| Crystal | Space group | Case | Theory | Remark | Result | measured |
|---|---|---|---|---|---|---|
| hexagonal PtTe2 | P6_3mc | - | rev-vdW-DF2 | doubtful: two programs disagree under rev-vdW-DF2 | formation energy -0.35 eV per atom | PtTe2 (P-3m1): formation enthalpy -14 kcal/mol (298 K) |
| rhombohedral InSbS2 | R3m | -0.75% biaxial strain in the (0001) plane | r2SCAN+rVV10 | - | strain normal to the (0001) plane 0.750 % | - |